Calculations on Ti13Ni2 (space group No. 2) with vdW-DF2 yield a mean density of states in a window of roughly ±0.4 eV centred on E_F of 1.376 states/eV per atom.